compound	symmetry	system	theory	theoretical band gap E_g [eV]
BaCdOPo	P63mc	(10-10)-plane biaxial strain: +0.75%	HSE06 hybrid DFT	1.43
Ni2CuZn4	I4/mmm	-	HSE06 hybrid DFT	0.00